Simulation summary

Task: estimate the r²SCAN result for NiAs-type titanium monosulfide.
Answer: electron-phonon coupling strength 0.56, proportion of the total e-ph coupling strength λ carried by the three lowest-lying branches 59 %, SC transition temperature (Tc) 2.7 K, anisotropic Tc 3.2 K, McMillan Tc 3.1 K and superconducting transition temperature from the Allen–Dynes formula 3.2 K

Q: What does PBEsol + spin-orbit coupling give for InIr2Sc (space group P4/mmm)?
A: The electron-phonon coupling strength is 0.10, the proportion of the total e-ph coupling strength λ carried by the three lowest-lying branches is 52 %, the SC transition temperature (Tc) is 0.00 K, the anisotropic Tc is 0.00 K, the electronic specific heat coefficient γ including electron-phonon enhancement is 1.9 mJ/(K² mol of formula units) and the DOS at EF summed over both spin channels is 0.19 per eV per atom.